Simulation summary

According to DD-PBE0 on HSE06 geometries, a Ge interstitial in diamond cubic Si [Fd-3m] (charge +1, spin 1/2, about C3v symmetry, nucleus: Si with 4 Si at 2.38 to 2.40 Å and 1 Ge at 2.71 Å, 2.71 Å from the atom with the most spin) (remark: this charge is never the stable one; probably depends on the cell's size; the isotropic part lacks core polarization) has an isotropic hyperfine constant a(²⁹Si) of -123 MHz and a b(²⁹Si) (A∥ = a + 2b) of 0.61 MHz.